Computed values

HSE run on interstitial N2 molecule in 3:1:1 amorphous In-Ga-Zn oxide (ratio In:Ga:Zn), void-adjacent site, q = 0 geometry: N2 molecule, no metal bond on one N, d(N–In) = 2.59 Å for the other, E_F = E_CBM, referenced to gas-phase N2 (remark: a learned potential made the glass; not checked against measurements; without dispersion; one site in one model) finished: energy required to form the defect in charge state 0 = 1.71 eV
r2SCAN+rVV10//rev-vdW-DF2 run on the reaction Rh(cod)(Cp)* → Rh(cyclo[CH2CH2CHCHCH2CHCHCH])(Cp)* + H* on Rh(111) precovered with 5.1 H per nm², 1.57 nm² cell, cod: 1,5-cyclooctadiene (remark: the same calculation in rev-vdW-DF2 missed its lab check on clean surfaces' barriers; any barrier to entering the layer is left out; the slab's lower magnetic state isn't used) finished: transition-state level on the energy profile, with the gas-phase reactant as zero = -1.03 eV
HSE run on diamond (carbon), Mg_C, q = +1, 3 unpaired spins (remark: from a small supercell, whose images affect the defect strongly) finished: Mg–C distance to the 4 nearest C neighbors = 1.85 Å, Mg–C bond-stretching stiffness for each of the 4 C atoms closest to Mg = 21.4 eV/Å²
HSE06 at r2SCAN's lattice run on monoclinic hafnium oxide (space group P21/c), Sn_Hf-N_i pair, C1 geometry, q = +3 (remark: the structure may be metastable in r2SCAN) finished: average N–O bond length (3 bonds of the defect N, 96-site supercell, single k-point) = 1.390 Å
HSE06 on r2SCAN geometries run on interstitial Al in amorphous Si4O5N2, averaged over the lowest-energy site in each cell (remark: not checked against measurements; a learned potential made the glass; charge or spin leaves the guest in some cells) finished: charge-state transition level (+1/0) referenced to the VBM = 3.12 eV
r2SCAN+rVV10 run on (Mg, Sn)-codoped w-GaN with Mg on 8.33% and Sn on 8.33% of cation sites, zero stress, single Ga40Mg4Sn4N48 SQS, monodomain state (remark: this method missed its lab check) finished: piezoelectric charge coefficient (d33) = 3.8 pm/V, piezoelectric charge coefficient (d31) = -1.9 pm/V, piezoelectric charge coefficient (d15) = -3.9 pm/V, substrate-clamped piezoelectric response d33,f along c = 2.79 pm/V
BEEF-vdW on rev-vdW-DF2 geometries run on Mo(110) (clean surface), ordered monolayer of the phosphonic acid C11H25O4P (R-PO(OH)2 → RPO3H* + ½ H2, R = 11-hydroxyundecyl) (remark: not checked against measurements; a small difference, which magnifies errors) finished: grafting energy per additional molecule between grafting densities of 3.58 and 4.09 nm⁻² (negative = favourable) = -3.1 eV, grafting energy per additional molecule between grafting densities of 4.09 and 4.77 nm⁻² (negative = favourable) = -4.1 eV
LDA run on rutile TiO2 with 2 Al for Ti and 1 O vacancy in 16 formula units, lowest arrangement found, (110) film at -2% biaxial strain, space group Fmm2, the ideal rutile cell's axes a ≤ b (remark: not checked against measurements; the rutile cell can't hold a distortion that may lower it; for one orientation of the dopants) finished: unit-cell edge length a = 4.525 Å, b lattice parameter = 4.525 Å, lattice constant c = 2.854 Å, volume per f.u. = 29.18 Å3, maximum lattice angle deviation from 90° = 3.0 deg